First-principles data

AuPd14Sc (P4/mmm, #123) was studied in r2SCAN, where its shortest Pd–Pd bond length equals 2.76 angstrom, its closest Pd–Au contact distance equals 2.78 angstrom and its closest Sc–Pd contact distance equals 2.78 angstrom.
Within r2SCAN+rVV10, HgRb2TeSe (P21/m, #11) is found to have a closest Hg–Se contact distance of 2.51 angstrom, a closest Hg–Te contact distance of 2.84 angstrom and a closest Rb–Se contact distance of 3.30 angstrom.
BiCaKCl6 (P-31c, #163) was studied in r2SCAN+rVV10, where its closest Bi–Cl contact distance equals 2.72 angstrom, its closest Ca–Cl contact distance equals 2.73 angstrom and its closest K–Cl contact distance equals 3.10 angstrom.
Within r2SCAN, Al3Er2Si2 (C2/m, #12) is found to have a shortest Si–Si bond length of 2.36 angstrom, a closest Al–Si contact distance of 2.59 angstrom and a closest Er–Si contact distance of 2.85 angstrom.
BiSn2La5 (I4/mcm, #140) was studied in r2SCAN, where its closest La–Sn contact distance equals 3.27 angstrom and its closest La–Bi contact distance equals 3.58 angstrom.
Within r2SCAN, Ir3CaSi2 (Imma, #74) is found to have a closest Ir–Si contact distance of 2.41 angstrom and a closest Ca–Ir contact distance of 3.13 angstrom.
Within r2SCAN+rVV10, Fr2ScBr5 (P4/mmm) is found to have a closest Sc–Br contact distance of 2.63 angstrom and a closest Fr–Br contact distance of 3.83 angstrom.
Within r2SCAN, GdCaO2 (R-3m, #166) is found to have a closest Ca–O contact distance of 2.40 angstrom and a closest Gd–O contact distance of 2.44 angstrom.
Ac2AsH2Cl (P-3m1) was studied in r2SCAN, where its closest Ac–H contact distance equals 2.52 angstrom, its closest H–Cl contact distance equals 3.07 angstrom and its closest Ac–As contact distance equals 3.15 angstrom.
Within r2SCAN, ScTi2Rh3 (P4/mmm) is found to have a closest Ti–Rh contact distance of 2.62 angstrom and a closest Sc–Rh contact distance of 2.86 angstrom.
Within r2SCAN, PuBa2CsO6 (P21/c, #14) is found to have a closest Pu–O contact distance of 1.99 angstrom, a closest Ba–O contact distance of 2.64 angstrom and a closest Cs–O contact distance of 2.81 angstrom.
Within r2SCAN+rVV10, BaAgSb (P63/mmc) is found to have a closest Ag–Sb contact distance of 2.80 angstrom and a closest Ba–Ag contact distance of 3.62 angstrom.
Within r2SCAN+U, CaTiSnP3O12 (R3c, #161) is found to have a closest P–O contact distance of 1.51 angstrom, a closest Ti–O contact distance of 1.99 angstrom, a closest Sn–O contact distance of 2.00 angstrom and a closest Ca–O contact distance of 2.36 angstrom.
Within r2SCAN+rVV10, Bi2Au2Na3K (Pm, #6) is found to have a closest Au–Bi contact distance of 2.76 angstrom, a closest Na–Bi contact distance of 3.21 angstrom, a closest Na–Au contact distance of 3.33 angstrom and a closest K–Bi contact distance of 3.44 angstrom.
Sn2AlBa2F11 (P32, #145) was studied in r2SCAN, where its closest Al–F contact distance equals 1.77 angstrom, its closest Sn–F contact distance equals 2.03 angstrom and its closest Ba–F contact distance equals 2.57 angstrom.
Within r2SCAN, Al3AuSc6 (P21/m, #11) is found to have a closest Sc–Au contact distance of 2.66 angstrom, a closest Sc–Al contact distance of 2.82 angstrom and a shortest Sc–Sc bond length of 3.02 angstrom.